Computed values

With GGA-PBEsol, we obtain for the band of the bend of SiH bonded to three Si (2 modes per cell) at the reacting site before the step Si-H* + HfCl4 → Si-HfCl3* + HCl on Si(111) slab with a single H atom adsorbed on every top-layer atom (simulation cell of 1.2 nm²) (remark: not checked against measurements) an IR band intensity per simulation cell (electric field along the surface normal) of 0.0 km/mol.
With GGA-PBEsol, we obtain for the band of the Si-O stretch of OH bonded to Si (mixed with the motion of the slab's own bonds; the higher in wavenumber of 2 such; one mode per cell) at the reacting site after the step O-H* + Mo(NtBu)2(NMe2)2 → O-Mo(NtBu)2(NMe2)* + HNMe2 on SiO₂(101) (α-cristobalite, 4.9 single silanols/nm²) (simulation cell of 1.6 nm²) (remark: not checked against measurements; the product may have lower forms) an IR band intensity per simulation cell (electric field along the surface normal) of 41 km/mol.
With GGA-PBEsol, we obtain for the band of the rock of NH2 bonded to Si (4 modes per cell) at the reacting site before the step N-H* + SiMe3(NMe2) → N-SiMe2(NMe2)* + CH4 on NH₂/NH-terminated β-Si₃N₄(0001) (6.0 NH₂ nm⁻², 6.0 NH nm⁻²) (simulation cell of 1.5 nm²) (remark: not checked against measurements) an IR band intensity per simulation cell (electric field along the surface normal) of 2.5 km/mol.
Calculations on the band of the O-H stretch of hydrogen-bonded OH bonded to two Hf (one mode per cell) at the reacting site before the step O-H* + SiMe3Cl → O-SiMe3* + HCl on hydroxylated monoclinic HfO2(-111), with 2.3 terminal OH and 2.3 bridging OH per nm² (1.3 nm² cell) with GGA-PBEsol (remark: not checked against measurements; rough, from few k-points) yield an IR intensity per cell summed over both in-plane directions of 2500 km/mol.